{"formula": "amorphous In-Ga-Zn oxide (In:Ga:Zn = 2:1:1)", "case": "O atom (bonded to 2 In and 2 Ga; to 2 In and 1 Ga without the defect; 3.00 Å from the defect) at an O vacancy holding one H (charge -1; as H on metal; the missing O was bonded to 2 Ga and 1 Zn; nearest metals Ga at 1.7 Å, Ga at 1.9 Å, Zn at 2.4 Å, Ga at 2.6 Å and Ga at 3.7 Å)", "xc": "HSE06 on r2SCAN geometries", "remark": "such values missed their lab check; a learned potential made the glass; the structure isn't a minimum in HSE06; metals trap two of the electrons, and in HSE06 such forms are almost never as stable as charge +1", "oxygen-17 quadrupolar coupling C_Q [MHz]": 4.87}
{"formula": "a-InGaZnO (In:Ga:Zn = 1:2:1)", "case": "O atom (bonded to 1 In and 3 Zn; 3.37 Å from the defect) at an O vacancy (charge 0; the missing O was bonded to 1 In, 1 Ga and 1 Zn; nearest metals Ga at 1.6 Å, Zn at 1.8 Å, In at 2.0 Å, Zn at 3.4 Å and Ga at 3.5 Å)", "xc": "DFT (r2SCAN)", "remark": "such values missed their lab check; a learned potential made the glass", "oxygen-17 quadrupolar coupling C_Q [MHz]": -1.49, "electric-field-gradient (EFG) asymmetry η": 0.56}
{"formula": "amorphous In-Ga-Zn oxide (In:Ga:Zn = 5:1:3)", "case": "O atom (bonded to 2 In, 1 Ga and 1 Zn at 1.86 to 2.54 Å), defect-free, quenched sample 3", "xc": "LAK on r2SCAN geometries", "remark": "such values missed their lab check; a learned potential made the glass", "oxygen-17 quadrupolar coupling C_Q [MHz]": 2.93}
{"formula": "amorphous InGaZnO4 of low density (4.75 g/cm³)", "case": "O atom (bonded to 2 In and 1 Ga at 1.84 to 2.30 Å), defect-free, quenched sample 1", "xc": "DFT (r2SCAN)", "remark": "such values missed their lab check; a learned potential made the glass; the sign means little, as η is near 1", "oxygen-17 quadrupolar coupling C_Q [MHz]": 4.22, "electric-field-gradient (EFG) asymmetry η": 0.99}
{"formula": "a-InGaZnO (In:Ga:Zn = 4:2:3)", "case": "O atom (bonded to 3 In and 1 Zn; 3.18 Å from the defect) at an O vacancy (charge 0; the missing O was bonded to 1 In, 1 Ga and 2 Zn; nearest metals Ga at 1.7 Å, Zn at 1.9 Å, Zn at 2.0 Å, In at 2.9 Å and Ga at 3.2 Å)", "xc": "LAK on r2SCAN geometries", "remark": "such values missed their lab check; a learned potential made the glass", "oxygen-17 quadrupolar coupling C_Q [MHz]": 3.04}
{"formula": "amorphous In-Ga-Zn oxide (In:Ga:Zn = 1:1:4)", "case": "O atom (bonded to 1 In, 1 Ga and 2 Zn at 1.84 to 2.41 Å), defect-free, quenched sample 3", "xc": "LAK on r2SCAN geometries", "remark": "such values missed their lab check; a learned potential made the glass", "oxygen-17 quadrupolar coupling C_Q [MHz]": 1.42}
{"formula": "a-InGaZnO (In:Ga:Zn = 1:1:2)", "case": "O atom (neighbours Ga at 1.87 Å (which has 4 O), In at 2.09 Å (6 O), Zn at 2.12 Å (4 O), In at 2.29 Å (6 O); 3.66 Å from the defect) at interstitial H (charge -1; as H on metal; nearest metals Ga at 1.6 Å, Zn at 2.1 Å, Ga at 2.6 Å, Zn at 2.7 Å and Ga at 3.1 Å)", "xc": "LAK on r2SCAN geometries", "remark": "such values missed their lab check; a learned potential made the glass; usually not the lowest form at this charge", "oxygen-17 quadrupolar coupling C_Q [MHz]": 2.18, "electric-field-gradient (EFG) asymmetry η": 0.86}
{"formula": "a-InGaZnO (In:Ga:Zn = 1:3:2)", "case": "O atom (bonded to 1 In and 2 Ga; 3.03 Å from the defect) at an O vacancy holding one H (charge -1; as H on metal; the missing O was bonded to 2 In and 1 Ga; nearest metals Ga at 1.8 Å, In at 1.8 Å, In at 2.0 Å, Ga at 3.2 Å and Ga at 3.2 Å)", "xc": "DFT (r2SCAN)", "remark": "such values missed their lab check; a learned potential made the glass; it may ionize in a larger cell; metals trap two of the electrons, and in HSE06 such forms are almost never as stable as charge +1", "oxygen-17 quadrupolar coupling C_Q [MHz]": 5.56, "electric-field-gradient (EFG) asymmetry η": 0.63}
{"formula": "amorphous In-Ga oxide (In:Ga = 3:1)", "case": "O atom (neighbours Ga at 1.86 Å (which has 3 O), In at 2.09 Å (5 O), In at 2.43 Å (6 O); 2.89 Å from the defect) at interstitial H (charge -1; as H on metal; nearest metals Ga at 1.5 Å, Ga at 3.0 Å, In at 3.0 Å, Ga at 3.1 Å and Ga at 3.2 Å)", "xc": "LAK on r2SCAN geometries", "remark": "such values missed their lab check; a learned potential made the glass; usually not the lowest form at this charge", "oxygen-17 quadrupolar coupling C_Q [MHz]": 5.37, "electric-field-gradient (EFG) asymmetry η": 0.76}
{"formula": "amorphous indium-gallium oxide (1:1 In:Ga)", "case": "O atom (bonded to 2 In and 2 Ga; 3.25 Å from the defect) at an O vacancy holding two H (charge +2; as one H on metal and a hydroxyl; the missing O was bonded to 1 In and 2 Ga; nearest metals In at 2.0 Å, Ga at 2.2 Å, Ga at 2.2 Å, Ga at 3.2 Å and In at 3.3 Å)", "xc": "HSE06 on r2SCAN geometries", "remark": "such values missed their lab check; a learned potential made the glass; the structure isn't a minimum in HSE06", "oxygen-17 quadrupolar coupling C_Q [MHz]": -1.95}
{"formula": "amorphous indium-zinc oxide (1:1 In:Zn)", "case": "O atom (bonded to 3 In and 1 Zn; 3.13 Å from the defect) at an O vacancy holding two H (charge 0; as two H on metals; the missing O was bonded to 4 In; nearest metals In at 2.1 Å, In at 2.2 Å, In at 2.2 Å, In at 2.3 Å and Zn at 3.5 Å)", "xc": "DFT (r2SCAN)", "remark": "such values missed their lab check; a learned potential made the glass", "oxygen-17 quadrupolar coupling C_Q [MHz]": -3.83, "electric-field-gradient (EFG) asymmetry η": 0.65}
{"formula": "a-InGaZnO (In:Ga:Zn = 2:2:1)", "case": "O atom (bonded to 2 In and 1 Ga; 3.86 Å from the defect) at interstitial H (charge -1; as a hydroxyl; nearest metals In at 2.6 Å, In at 2.6 Å, In at 2.8 Å, Zn at 3.1 Å and In at 3.2 Å)", "xc": "LAK on r2SCAN geometries", "remark": "such values missed their lab check; a learned potential made the glass; metals trap two of the electrons, and in HSE06 such forms are almost never as stable as charge +1; includes a lasting rearrangement of the glass; the sign means little, as η is near 1", "oxygen-17 quadrupolar coupling C_Q [MHz]": -3.50}
{"formula": "a-InGaZnO (In:Ga:Zn = 1:4:1)", "case": "O atom (bonded to 3 Ga; 2.71 Å from the defect) at interstitial H (charge -1; as H on metal; nearest metals Zn at 1.6 Å, Ga at 1.8 Å, Ga at 2.7 Å, Ga at 3.4 Å and Ga at 3.4 Å)", "xc": "DFT (r2SCAN)", "remark": "such values missed their lab check; a learned potential made the glass; usually not the lowest form at this charge", "oxygen-17 quadrupolar coupling C_Q [MHz]": 6.76, "electric-field-gradient (EFG) asymmetry η": 0.09}
{"formula": "amorphous Ga2O3 (a-Ga2O3)", "case": "O atom (bonded to 3 Ga at 1.83 to 1.89 Å), melt-quench model no. 4, without defects", "xc": "r2SCAN with semicore states", "remark": "such values missed their lab check; a learned potential made the glass", "oxygen-17 quadrupolar coupling C_Q [MHz]": 6.59}
{"formula": "amorphous gallium-zinc oxide (1:5 Ga:Zn)", "case": "O atom (bonded to 3 Zn at 1.93 to 1.96 Å), melt-quench model no. 1, without defects", "xc": "HSE06 on r2SCAN geometries", "remark": "such values missed their lab check; a learned potential made the glass", "oxygen-17 quadrupolar coupling C_Q [MHz]": 4.46}
{"formula": "amorphous indium-zinc oxide (1:5 In:Zn)", "case": "O atom (bonded to 1 In and 3 Zn at 1.97 to 2.15 Å), melt-quench model no. 2, without defects", "xc": "r2SCAN with semicore states", "remark": "such values missed their lab check; a learned potential made the glass", "oxygen-17 quadrupolar coupling C_Q [MHz]": 2.72}
{"formula": "amorphous In-Ga-Zn oxide (In:Ga:Zn = 5:1:6)", "case": "O atom (bonded to 1 In, 1 Ga and 1 Zn; to 2 In, 1 Ga and 1 Zn without the defect; 2.18 Å from the defect) at interstitial H (charge -1; as a hydroxyl; nearest metals Zn at 2.4 Å, In at 2.6 Å, In at 2.8 Å, In at 2.9 Å and In at 3.1 Å)", "xc": "DFT (r2SCAN)", "remark": "such values missed their lab check; a learned potential made the glass; metals trap two of the electrons, and in HSE06 such forms are almost never as stable as charge +1; includes a lasting rearrangement of the glass", "oxygen-17 quadrupolar coupling C_Q [MHz]": -2.01, "electric-field-gradient (EFG) asymmetry η": 0.37}
{"formula": "amorphous In2O3 (a-In2O3)", "case": "O atom (bonded to 3 In; 2.70 Å from the defect) at interstitial H (charge +1; as a hydroxyl; nearest metals In at 2.6 Å, In at 2.6 Å, In at 2.9 Å, In at 3.0 Å and In at 3.2 Å)", "xc": "HSE06 on r2SCAN geometries", "remark": "such values missed their lab check; a learned potential made the glass", "oxygen-17 quadrupolar coupling C_Q [MHz]": 4.69}
{"formula": "amorphous In-Zn oxide (In:Zn = 5:1)", "case": "O atom (bonded to 4 In; 3.80 Å from the defect) at an O vacancy holding one H (charge +1; as H on metal; the missing O was bonded to 4 In; nearest metals In at 2.2 Å, In at 2.3 Å, In at 2.5 Å, In at 2.7 Å and Zn at 2.9 Å)", "xc": "DFT (r2SCAN)", "remark": "such values missed their lab check; a learned potential made the glass", "oxygen-17 quadrupolar coupling C_Q [MHz]": -2.35, "electric-field-gradient (EFG) asymmetry η": 0.16}
{"formula": "a-InGaZnO (In:Ga:Zn = 3:1:2)", "case": "O atom (bonded to 1 In, 1 Ga and 1 Zn at 1.84 to 2.10 Å), melt-quench model no. 4, without defects", "xc": "LAK on r2SCAN geometries", "remark": "such values missed their lab check; a learned potential made the glass", "oxygen-17 quadrupolar coupling C_Q [MHz]": 5.53}
{"formula": "a-InGaZnO (In:Ga:Zn = 4:1:1)", "case": "O atom (bonded to 1 In, 1 Ga and 1 Zn; 3.30 Å from the defect) at interstitial H (charge +1; as a hydroxyl; nearest metals In at 2.7 Å, Ga at 2.7 Å, In at 2.7 Å, In at 2.8 Å and In at 2.9 Å)", "xc": "LAK on r2SCAN geometries", "remark": "such values missed their lab check; a learned potential made the glass", "oxygen-17 quadrupolar coupling C_Q [MHz]": 5.04}
{"formula": "amorphous In-Zn oxide (In:Zn = 1:2)", "case": "O atom (bonded to 1 In and 2 Zn; to 2 In and 2 Zn without the defect; 3.87 Å from the defect) at interstitial H (charge +1; as a hydroxyl; nearest metals Zn at 2.4 Å, Zn at 2.6 Å, Zn at 2.6 Å, In at 2.7 Å and In at 2.8 Å)", "xc": "HSE06 on r2SCAN geometries", "remark": "such values missed their lab check; a learned potential made the glass", "oxygen-17 quadrupolar coupling C_Q [MHz]": 2.34}
{"formula": "amorphous indium-zinc oxide (1:3 In:Zn)", "case": "O atom (bonded to 3 Zn; to 4 Zn without the defect; 1.86 Å from the defect) at interstitial H (charge +1; as a hydroxyl; nearest metals Zn at 2.5 Å, Zn at 2.5 Å, Zn at 2.6 Å, Zn at 2.6 Å and Zn at 2.6 Å)", "xc": "HSE06 on r2SCAN geometries", "remark": "such values missed their lab check; a learned potential made the glass; includes a lasting rearrangement of the glass; the sign means little, as η is near 1", "oxygen-17 quadrupolar coupling C_Q [MHz]": 3.18}
{"formula": "a-InGaZnO (In:Ga:Zn = 1:3:6)", "case": "O atom (bonded to 1 In, 1 Ga and 1 Zn; 3.64 Å from the defect) at an O vacancy (charge 0; the missing O was bonded to 1 Ga and 2 Zn; nearest metals Zn at 1.6 Å, Ga at 1.6 Å, Zn at 2.2 Å, Zn at 2.6 Å and Ga at 3.3 Å)", "xc": "DFT (r2SCAN)", "remark": "such values missed their lab check; a learned potential made the glass", "oxygen-17 quadrupolar coupling C_Q [MHz]": 5.00, "electric-field-gradient (EFG) asymmetry η": 0.36}
{"formula": "amorphous gallium-zinc oxide (1:2 Ga:Zn)", "case": "O atom (neighbours Ga at 1.87 Å (which has 4 O), Zn at 1.97 Å (4 O), Zn at 2.02 Å (4 O), Zn at 2.05 Å (4 O); 3.07 Å from the defect) at an O vacancy holding one H (charge +1; as H on metal; the missing O was bonded to 4 Zn; nearest metals Zn at 1.8 Å, Zn at 2.0 Å, Zn at 2.5 Å, Zn at 3.0 Å and Ga at 3.0 Å)", "xc": "HSE06 on r2SCAN geometries", "remark": "such values missed their lab check; a learned potential made the glass", "oxygen-17 quadrupolar coupling C_Q [MHz]": 2.06, "electric-field-gradient (EFG) asymmetry η": 0.25}
{"formula": "amorphous indium-zinc oxide (2:1 In:Zn)", "case": "O atom (bonded to 3 In and 1 Zn; 3.57 Å from the defect) at interstitial H (charge +1; as a hydroxyl; nearest metals In at 2.6 Å, Zn at 2.6 Å, In at 2.7 Å, In at 3.1 Å and In at 3.2 Å)", "xc": "LAK on r2SCAN geometries", "remark": "such values missed their lab check; a learned potential made the glass; includes a lasting rearrangement of the glass", "oxygen-17 quadrupolar coupling C_Q [MHz]": 2.53}
{"formula": "amorphous Ga-Zn oxide (Ga:Zn = 1:1)", "case": "O atom (bonded to 2 Ga and 1 Zn; 3.38 Å from the defect) at interstitial H (charge +1; as a hydroxyl; nearest metals Ga at 2.4 Å, Ga at 2.5 Å, Ga at 2.5 Å, Zn at 2.6 Å and Zn at 2.7 Å)", "xc": "DFT (r2SCAN)", "remark": "such values missed their lab check; a learned potential made the glass", "oxygen-17 quadrupolar coupling C_Q [MHz]": -5.05, "electric-field-gradient (EFG) asymmetry η": 0.66}
{"formula": "a-InGaZnO (In:Ga:Zn = 10:1:1)", "case": "O atom (bonded to 4 In; 2.96 Å from the defect) at interstitial H (charge -1; as H on metal; nearest metals In at 1.8 Å, In at 2.1 Å, In at 2.8 Å, In at 2.8 Å and In at 2.8 Å)", "xc": "HSE06 on r2SCAN geometries", "remark": "such values missed their lab check; a learned potential made the glass; usually not the lowest form at this charge; the sign means little, as η is near 1", "oxygen-17 quadrupolar coupling C_Q [MHz]": -1.86}